Simulation summary

We ran r2SCAN on cubic Mo (No. 229) (stretched along [111] with all other stress components relaxed to a constant 2 GPa hydrostatic tension, stress and strain in excess of their hydrostatic values) (remark: past the first instability in r2SCAN) and found that its minimum eigenvalue of the acoustic tensor at 22.5% tensile strain is 32.2 GPa.
When lanthanum-doped Al₀.₆₇Sc₀.₃₃N, hexagonal BN-like polymorph with planarity enforced, 16.7% cation-site doping (lattice-matched in plane to wurtzite (0001), biaxially strained by +3%, one SQS supercell (Al₂₄Sc₁₆La₈N₄₈)) is calculated with r2SCAN+rVV10, the Q_Bader(Al), mean is 2.48 e, the Q_Bader(Sc), mean is 1.87 e, the Q_Bader(La), mean is 1.78 e and the Q_Bader(N), mean is -2.16 e.
When a Ga atom (bonded to 6 O; to 5 O without the defect; 3.74 Å from the defect) at interstitial H (charge -1; as H on metal; nearest metals Ga at 1.5 Å, Ga at 3.0 Å, Ga at 3.1 Å, Ga at 3.1 Å and Ga at 3.2 Å) in Ga₂O₃ with an amorphous structure is calculated with LAK on r2SCAN geometries (remark: such values missed their lab check; a learned potential made the glass; usually not the lowest form at this charge; the sign means little, as η is near 1), the ⁷¹Ga quadrupole coupling C_Q (eQV_zz/h) is -15.4 MHz.
We ran r2SCAN on an O atom (bonded to 4 In at 2.11 to 2.30 Å) in a-In–Ga–Zn–O with cation ratio In:Ga:Zn = 3:1:2 (pristine structure from quench run 5) (remark: such values missed their lab check; a learned potential made the glass) and found that its C_Q(¹⁷O) is -2.99 MHz and its asymmetry parameter of the nuclear quadrupole interaction is 0.23.